DFT results

[RPBE on r2SCAN geometries] monoclinic HfO₂(1̄11), bare before 1.5 nm⁻² of HF was added, recoil ejection of F from the surface, kick along the outward normal to the F atom, which has 1 F-Hf bond to the surface and lies 0.07 Å below the highest atom, 1.31 nm² cell at 0 K (remark: not checked against measurements): E_removal (neutral F to infinite separation, unrelaxed) = 6.90 eV